Calculated properties

compound & space group & theory & result \\
\hline
FeZn3 & Pm-3m & r2SCAN & number of electrons in occupied 3d states per Fe atom 7.1; mean energy of the filled iron 3d states measured from the Fermi level -2.34 eV; number of electrons in occupied 3d states per Zn atom 10; mean energy of the filled zinc 3d states measured from the Fermi level -7.70 eV \\
Ba2VF6 & P2_1/c & r2SCAN+U & slope of E_g versus pressure 148 meV/GPa; calculated V(dE_g/dV) -5.08 eV; calculated direct-gap volume deformation potential a_V -5.08 eV; logarithmic derivative of the magnetic moment with respect to volume 0.00; bulk modulus 34.4 GPa \\
Sc5GaSb3 & Pnma & r2SCAN & N(E_F) 0.74 per eV per atom \\
Na2MnCl4 & Pbam & HSE06 & maximum absolute site-projected moment within Mn spheres 4.50 μB \\